Calculated properties

[DFT-r2SCAN] cubic InPtMnTi [No. 216] (remark: doubtful): crystallographic density Dx = 10.37 g/cm^3, mean nearest-neighbor separation = 2.779 angstrom, lattice parameter a = 6.418 angstrom, ⟨dNN⟩ (In site, 8-fold coordination) = 2.779 angstrom
[r2SCAN+rVV10] H4PbNCl3 [R3]: crystallographic density Dx = 3.197 g/cm^3, mean nearest-neighbor separation = 1.630 angstrom, lattice parameter a = 7.471 angstrom, ⟨dNN⟩ (Pb site, 3-fold coordination) = 2.829 angstrom
[DFT-r2SCAN] orthorhombic Na₃AsS₄ [No. 31]: crystallographic density Dx = 2.101 g/cm^3, mean nearest-neighbor separation = 2.368 angstrom, lattice parameter a = 8.596 angstrom, b lattice parameter = 7.377 angstrom, c-axis length = 6.784 angstrom, ⟨dNN⟩ (Na site, 4-fold coordination) = 2.768 angstrom
[DFT-r2SCAN] rhombohedral Au₂Ta₂C [No. 166]: crystallographic density Dx = 16.59 g/cm^3, mean nearest-neighbor separation = 2.440 angstrom, lattice parameter a = 3.130 angstrom, c-axis length = 27.18 angstrom, ⟨dNN⟩ (Ta site, 3-fold coordination) = 2.183 angstrom
[DFT-r2SCAN] SrHfTeO6 [P312]: crystallographic density Dx = 6.144 g/cm^3, mean nearest-neighbor separation = 2.017 angstrom, lattice parameter a = 5.371 angstrom, c-axis length = 5.298 angstrom, ⟨dNN⟩ (Hf site, 6-fold coordination) = 2.079 angstrom
[DFT-r2SCAN] Ag3PO4 [P-43m]: crystallographic density Dx = 6.091 g/cm^3, mean nearest-neighbor separation = 1.844 angstrom, lattice parameter a = 4.850 angstrom, ⟨dNN⟩ (Ag site, 4-fold coordination) = 2.346 angstrom [experiment: Ag3PO4 (P-43n): density 6.37 g/cm³]
[DFT-r2SCAN] orthorhombic NaYSrSe₃ [No. 63]: crystallographic density Dx = 4.507 g/cm^3, mean nearest-neighbor separation = 2.773 angstrom, lattice parameter a = 4.298 angstrom, b lattice parameter = 13.88 angstrom, c-axis length = 10.78 angstrom, ⟨dNN⟩ (Na site, 4-fold coordination) = 2.654 angstrom
[HSE06+D3] triclinic C₁₈H₂₂As₂O₄ [No. 2]: crystallographic density Dx = 1.595 g/cm^3, mean nearest-neighbor separation = 1.136 angstrom, lattice parameter a = 6.776 angstrom, b lattice parameter = 7.718 angstrom, c-axis length = 9.961 angstrom, ⟨dNN⟩ (As site, 2-fold coordination) = 1.836 angstrom